Task: estimate the r2SCAN result for Sr2NbAuO6 (#225).
Answer: density of states within about 0.2 eV of the Fermi level 0.255 states/eV per atom

Q: What does PBEsol give for Mg2PtZn (#123) (lattice parameters set to Li2PtZn values)?
A: The density of states within about 0.2 eV of the Fermi level is 0.304 states/eV per atom.

Task: estimate the PBE+D3(BJ) result for Al2AsP (#187) (remark: doubtful).
Answer: density of states within about 0.2 eV of the Fermi level 0.074 states/eV per atom

Task: estimate the LDA (VWN) result for Nb2VCN2 (I4mm).
Answer: density of states within about 0.2 eV of the Fermi level 0.750 states/eV per atom and largest spin moment on one atom 0.000 μB

Task: estimate the WC result for ReRu9 (P-6m2).
Answer: density of states within about 0.2 eV of the Fermi level 0.781 states/eV per atom

Task: estimate the MS2 result for CaCo2Ge2 (#139).
Answer: density of states within about 0.2 eV of the Fermi level 0.327 states/eV per atom

Task: estimate the PBE result for WGeSi (#8) (+1% (001) biaxial strain).
Answer: density of states within about 0.2 eV of the Fermi level 0.189 states/eV per atom, energy relative to the unstrained cell 3.959 meV/atom and mean in-plane stress, positive in tension 4.325 GPa

Task: estimate the PBE result for Pd4GeSi (#12).
Answer: density of states within about 0.2 eV of the Fermi level 0.340 states/eV per atom

Q: What does r2SCAN give for CoMnCSe (Pmn21) (on the lattice of CoMnCTe) (remark: doubtful)?
A: The density of states within about 0.2 eV of the Fermi level is 0.419 states/eV per atom, the spin polarisation near the Fermi level is 14.68 % and the largest spin moment on one atom is 2.862 μB.

Task: estimate the PBE result for AuAgZn2 (Fm-3m) (+2.4% biaxial strain in the (001) plane).
Answer: density of states within about 0.2 eV of the Fermi level 0.237 states/eV per atom, mean Fermi velocity 14.20 10⁵ m/s and mean in-plane stress, positive in tension 1.146 GPa

Task: estimate the r2SCAN+D3(BJ) result for ScTaP2Cl2 (P-6m2).
Answer: density of states within about 0.2 eV of the Fermi level 0.554 states/eV per atom

Q: What does WC give for TaNbNi6 (#25) (-1.5% (100) biaxial strain)?
A: The density of states within about 0.2 eV of the Fermi level is 0.634 states/eV per atom.

Task: estimate the PBE result for PbTiN2 (#187).
Answer: density of states within about 0.2 eV of the Fermi level 0.726 states/eV per atom, mean Fermi velocity 2.893 10⁵ m/s, spin polarisation near the Fermi level 46.60 % and largest spin moment on one atom 0.722 μB

Q: What does PBE give for Ir2AlSi2 (#164)?
A: The density of states within about 0.2 eV of the Fermi level is 0.206 states/eV per atom.

Task: estimate the r2SCAN+SOC result for TaInS2 (#187) (uniaxial [1-100] strain of +1%).
Answer: density of states within about 0.2 eV of the Fermi level 0.304 states/eV per atom and mean Fermi velocity 5.324 10⁵ m/s

Q: What does PBEsol give for RuNbO4 (#65) (+0.8% (100) biaxial strain)?
A: The density of states within about 0.2 eV of the Fermi level is 0.666 states/eV per atom, the spin polarisation near the Fermi level is -12.94 %, the largest spin moment on one atom is 0.196 μB, the energy relative to the unstrained cell is 2.324 meV/atom and the mean in-plane stress, positive in tension is 4.388 GPa.

Q: What does PBEsol give for MnP-type platinum silicide (uniaxial [100] strain of +2%)?
A: The density of states within about 0.2 eV of the Fermi level is 0.242 states/eV per atom, the energy relative to the unstrained cell is 3.746 meV/atom and the uniaxial stress, positive in tension is 3.741 GPa.

Task: estimate the r2SCAN+rVV10 result for palladium diselenide (#164) (lattice parameters set to PdTe2 values).
Answer: density of states within about 0.2 eV of the Fermi level 0.410 states/eV per atom and mean Fermi velocity 3.906 10⁵ m/s

Task: estimate the PBEsol result for β1-Cu3Al (#225).
Answer: density of states within about 0.2 eV of the Fermi level 0.268 states/eV per atom and mean Fermi velocity 11.73 10⁵ m/s

Task: estimate the PBE result for CuAl2CGe (#156).
Answer: density of states within about 0.2 eV of the Fermi level 0.251 states/eV per atom

Q: What does LDA give for alpha-tin monoxide (+1.6% (100) biaxial strain)?
A: The density of states within about 0.2 eV of the Fermi level is 0.045 states/eV per atom, the energy relative to the unstrained cell is 0.967 meV/atom and the mean in-plane stress, positive in tension is 0.568 GPa.

Q: What does r2SCAN give for Sr2Ga3Al5 (#3) (at 4 GPa)?
A: The density of states within about 0.2 eV of the Fermi level is 0.210 states/eV per atom.

Q: What does r2SCAN give for Hf4PtSi3 (#6) (+1.5% (001) biaxial strain)?
A: The density of states within about 0.2 eV of the Fermi level is 0.538 states/eV per atom.

Q: What does WC give for gallium-II (#220)?
A: The density of states within about 0.2 eV of the Fermi level is 0.402 states/eV per atom.